DFT results

MACE-MPA-0 (machine-learned potential) run on CuInNiPd (I4̄m2) finished: mean atomic volume = 14.6 Å^3/atom
r2SCAN run on As₂Mg (I4₁22) finished: mean atomic volume = 24.1 Å^3/atom
TM run on AuCuMgTi (F4̄3m) finished: average DOS within approximately ±0.2 eV of the Fermi level = 0.558 states/eV per atom, ⟨vF⟩ = 3.700 10⁵ m/s
PET-OMAD-S (machine-learned potential) run on Al₃Cu₃NbTi (P4mm) finished: lowest q = 0 optical phonon frequency ν_opt (minus sign if imaginary) = 108.1 cm⁻¹